Computed values

MoTlO4 in #65 / DFT (LDA) / near-Fermi-level density of states (DOS, window half-width ≈ 0.2 eV): 0.271 states/eV per atom / spin polarisation of the electronic states near the Fermi level: 20.28 % / maximum site-projected spin moment: 0.611 μ_B
Fe5Co2Ni in #160 / HISS / near-Fermi-level density of states (DOS, window half-width ≈ 0.2 eV): 0.228 states/eV per atom / spin polarisation of the electronic states near the Fermi level: -4.50 % / maximum site-projected spin moment: 3.337 μ_B
InAu2Sb in #11 / SG4 / near-Fermi-level density of states (DOS, window half-width ≈ 0.2 eV): 0.438 states/eV per atom
ditungsten boride (W2B) in #140 / DFT-HSE06 / near-Fermi-level density of states (DOS, window half-width ≈ 0.2 eV): 0.424 states/eV per atom